{"compound": "amorphous-phase InGaZnO4", "system": "O atom (bonded to 1 In, 1 Ga and 1 Zn; 3.99 Å from the defect) at interstitial H (charge +1; as a hydroxyl; nearest metals In at 2.6 Å, Ga at 2.7 Å, Zn at 2.7 Å, Zn at 2.8 Å and Ga at 3.0 Å)", "method": "HSE06 on r²SCAN geometries", "remark": "such values missed their lab check; a learned potential made the glass", "C_Q (e²qQ/h) of ¹⁷O [MHz]": 2.43}